fcc Li (+3% biaxial strain in the (111) plane, other dimensions held) was studied in MS2, where its density of states within about 0.2 eV of the Fermi level equals 0.481 states/eV per atom, its mean Fermi velocity equals 8.271 10⁵ m/s, its energy relative to the unstrained cell equals 4.039 meV/atom and its mean in-plane stress, positive in tension equals 0.969 GPa.
Th2Sn (I4/mcm, no. 140) (on the lattice of Th2Ge) was studied in r²SCAN+SOC, where its density of states within about 0.2 eV of the Fermi level equals 0.791 states/eV per atom.
Li2FeCuO4 (I-4m2) (-1.5% uniaxial strain along [001], other dimensions held) was studied in PBEsol, where its density of states within about 0.2 eV of the Fermi level equals 0.579 states/eV per atom, its spin polarisation near the Fermi level equals -27.66 %, its largest spin moment on one atom equals 2.783 μB, its energy relative to the unstrained cell equals 1.295 meV/atom and its uniaxial stress, positive in tension equals -2.278 GPa.
purple plague (AuAl2) (Fm-3m) (+1% uniaxial strain along [111]) was studied in PBEsol, where its density of states within about 0.2 eV of the Fermi level equals 0.305 states/eV per atom, its mean Fermi velocity equals 10.84 10⁵ m/s, its energy relative to the unstrained cell equals 0.843 meV/atom and its uniaxial stress, positive in tension equals 1.428 GPa.
ScNb3 (P2/m) (-1% uniaxial strain along [100]) was studied in PBEsol, where its density of states within about 0.2 eV of the Fermi level equals 1.319 states/eV per atom and its uniaxial stress, positive in tension equals -0.688 GPa.
Within r²SCAN+rVV10, RuCoNiSi6 (P3m1) (at 5 GPa) is found to have a density of states within about 0.2 eV of the Fermi level of 0.311 states/eV per atom.
Within PBE, Ti3TaSi4 (Pmmm) is found to have a density of states within about 0.2 eV of the Fermi level of 0.612 states/eV per atom.
Si5Ge3Sn2 (R3m, no. 160) (+2.4% uniaxial strain along [0001]) was studied in optB86b-vdW, where its density of states within about 0.2 eV of the Fermi level equals 0.057 states/eV per atom.
Within PBE, TiTaSiGe (Pmmm, no. 47) (-2% uniaxial strain along [100]) is found to have a density of states within about 0.2 eV of the Fermi level of 0.469 states/eV per atom, an energy relative to the unstrained cell of 2.973 meV/atom and a uniaxial stress, positive in tension of -2.720 GPa.
RuCoAl2 (I4/mmm) was studied in SCAN, where its density of states within about 0.2 eV of the Fermi level equals 0.322 states/eV per atom.
Within PBEsol, Cd5SSe2Te2 (Imm2, no. 44) (remark: doubtful) is found to have a density of states within about 0.2 eV of the Fermi level of 0.196 states/eV per atom.
Fe4N (Pm-3m, no. 221) (no spin) was studied in WC, where its density of states within about 0.2 eV of the Fermi level equals 2.096 states/eV per atom.
LaMoGe3 (P63/mmc) (on the lattice of LaCrGe3) was studied in PBEsol, where its density of states within about 0.2 eV of the Fermi level equals 0.376 states/eV per atom.
Within SCAN, NbSiC2 (R3m, no. 160) is found to have a density of states within about 0.2 eV of the Fermi level of 0.442 states/eV per atom and a mean Fermi velocity of 3.398 10⁵ m/s.
NiBNP (P-6m2, no. 187) (on the lattice of FeBNP) was studied in rev-vdW-DF2, where its density of states within about 0.2 eV of the Fermi level equals 0.709 states/eV per atom, its mean Fermi velocity equals 2.582 10⁵ m/s and its largest spin moment on one atom equals 0.000 μB.
Within PBEsol, ZrBr2 (Fm-3m, no. 225) is found to have a density of states within about 0.2 eV of the Fermi level of 1.938 states/eV per atom, a mean Fermi velocity of 1.677 10⁵ m/s, a Drude plasma energy (mean over directions) of 2.714 eV and a resistivity times mean free path, ρλ (mean over directions) of 12.91 10⁻¹⁶ Ω m².
Pt3Cu (Pmmm, no. 47) (at 7.5 GPa) was studied in LAK, where its density of states within about 0.2 eV of the Fermi level equals 1.235 states/eV per atom.
Within LDA (VWN), Si6O (P-31m, no. 162) is found to have a density of states within about 0.2 eV of the Fermi level of 0.352 states/eV per atom.
Within PBEsol, InB2PAs2 (P3m1, no. 156) is found to have a density of states within about 0.2 eV of the Fermi level of 0.133 states/eV per atom.
VNbCN (P4/mmm, no. 123) (+1.2% biaxial strain in the (001) plane) was studied in PBEsol, where its density of states within about 0.2 eV of the Fermi level equals 0.590 states/eV per atom, its mean Fermi velocity equals 5.115 10⁵ m/s, its energy relative to the unstrained cell equals 6.711 meV/atom and its mean in-plane stress, positive in tension equals 9.000 GPa.
Within PBEsol+D3(BJ), AuBiTe2 (P3m1, no. 156) is found to have a density of states within about 0.2 eV of the Fermi level of 0.294 states/eV per atom and a mean Fermi velocity of 4.564 10⁵ m/s.
Ta2Ni (I4/mcm, no. 140) (on the lattice of Zr2Ni) was studied in PBE, where its density of states within about 0.2 eV of the Fermi level equals 1.093 states/eV per atom.
HfZr (P-6m2) (at 4.5 GPa) was studied in LDA, where its density of states within about 0.2 eV of the Fermi level equals 0.931 states/eV per atom.
Within LDA, Ti2WGe6 (C222, no. 21) (-1.5% biaxial strain in the (001) plane) is found to have a density of states within about 0.2 eV of the Fermi level of 0.319 states/eV per atom.